DFT results

r²SCAN-L predicts that pyrite-type GeN₂ ((001) in-plane biaxial strain of +1.5%) has an E(ε) − E(0) of 5.558 meV/atom and a mean in-plane stress σ_∥ (positive = tensile) of 7.689 GPa.
r²SCAN gives monoclinic ScAgSSe [Cm, No. 8] ((010) in-plane biaxial strain of -1%) a longest Ag–X distance (X = first-shell neighbor) of 2.862 Å and a lattice strain Δd/d_0 of the (010) planes of 0.746 %.